{"formula": "LiYPaS4", "sg": "Imma", "xc": "r²SCAN+rVV10", "electron effective mass [electron masses]": 1.00}
{"formula": "trigonal actinium hafnium iridium oxide AcHfIrO6", "sg": "P312", "xc": "r2SCAN", "electron effective mass [electron masses]": 12.00}
{"formula": "monoclinic GaHF4", "sg": "C2/c", "xc": "r²SCAN+rVV10", "electron effective mass [electron masses]": 0.58}
{"formula": "C14H28N2O12Zn", "sg": "P-1", "xc": "r²SCAN+rVV10", "electron effective mass [electron masses]": 23.00}
{"formula": "monoclinic manganese aluminum iodide MnAl2I8", "sg": "C2/m", "xc": "r²SCAN+U+rVV10", "electron effective mass [electron masses]": 0.92}
{"formula": "Rb2Ca(SeO3)2", "sg": "R-3m", "xc": "r²SCAN+rVV10", "electron effective mass [electron masses]": 1.50}
{"formula": "monoclinic TiTmO3Cl", "sg": "C2/m", "xc": "r2SCAN", "electron effective mass [electron masses]": 5.80}
{"formula": "tetragonal NH4KI2", "sg": "I41/amd", "xc": "r2SCAN", "electron effective mass [electron masses]": 0.35}
{"formula": "monoclinic C10H10Cl2Cr2N2O6", "sg": "P21/c", "xc": "r²SCAN+rVV10", "electron effective mass [electron masses]": 5.20}
{"formula": "monoclinic CaK2P2O7", "sg": "P21/c", "xc": "r2SCAN", "electron effective mass [electron masses]": 0.55}
{"formula": "triclinic C4H4B2N20", "sg": "P-1", "xc": "r²SCAN+rVV10", "electron effective mass [electron masses]": 7.00}
{"formula": "monoclinic LaBaSb2Se6", "sg": "P21/c", "xc": "r²SCAN+rVV10", "electron effective mass [electron masses]": 0.52}
{"formula": "triclinic NbON", "sg": "P1", "xc": "r2SCAN", "electron effective mass [electron masses]": 1.90}
{"formula": "monoclinic InLaGeS4", "sg": "P21", "xc": "r²SCAN+rVV10", "electron effective mass [electron masses]": 0.94}
{"formula": "rhombohedral TlLi2SbCl6", "sg": "R-3", "xc": "r²SCAN+rVV10", "electron effective mass [electron masses]": 1.00}
{"formula": "tetragonal zinc aluminum selenide ZnAl2Se4", "sg": "I-42m", "xc": "r2SCAN", "electron effective mass [electron masses]": 0.22}
{"formula": "triclinic lanthanum zirconium oxide La4Zr3O12", "sg": "P1", "xc": "r2SCAN", "electron effective mass [electron masses]": 2.10}
{"formula": "rhombohedral La(HCO2)3", "sg": "R3m", "xc": "r2SCAN", "electron effective mass [electron masses]": 2.60}
{"formula": "orthorhombic SbSI", "sg": "Pnma", "xc": "r²SCAN+rVV10", "electron effective mass [electron masses]": 0.50}
{"formula": "K3LiPa2Se6", "sg": "C2/m", "xc": "r²SCAN+rVV10", "electron effective mass [electron masses]": 13.00}
{"formula": "monoclinic LuKGeSe3", "sg": "P21/m", "xc": "r²SCAN+rVV10", "electron effective mass [electron masses]": 0.40}
{"formula": "monoclinic Cs6Br2Cl3F", "sg": "C2/m", "xc": "r²SCAN+rVV10", "electron effective mass [electron masses]": 0.42}
{"formula": "SrCu2SiS4", "sg": "I222", "xc": "r2SCAN", "electron effective mass [electron masses]": 0.47}
{"formula": "trigonal Li2TeCl6", "sg": "P-31m", "xc": "r²SCAN+rVV10", "electron effective mass [electron masses]": 1.60}
{"formula": "monoclinic RhSr2TeO6", "sg": "C2/m", "xc": "r2SCAN", "electron effective mass [electron masses]": 20.00}
{"formula": "trigonal indium aluminum fluoride InAl2F9", "sg": "P321", "xc": "r2SCAN", "electron effective mass [electron masses]": 0.75}
{"formula": "Cu3InTiSe4", "sg": "P21/m", "xc": "r2SCAN", "electron effective mass [electron masses]": 1.20}
{"formula": "orthorhombic barium lanthanum magnesium oxide BaLa2MgO5", "sg": "Immm", "xc": "r2SCAN", "electron effective mass [electron masses]": 0.92}
{"formula": "trigonal yttrium manganese protactinium oxide YMnPaO6", "sg": "P312", "xc": "r²SCAN+U", "electron effective mass [electron masses]": 20.00}
{"formula": "hexagonal lanthanum manganese aluminum sulfide La3MnAlS7", "sg": "P63", "xc": "r2SCAN", "electron effective mass [electron masses]": 6.00}
{"formula": "monoclinic radium ruthenium chloride RaRuCl6", "sg": "C2/c", "xc": "r²SCAN+rVV10", "electron effective mass [electron masses]": 39.00}
{"formula": "monoclinic ZrAgSi2O7", "sg": "C2", "xc": "r2SCAN", "electron effective mass [electron masses]": 7.80}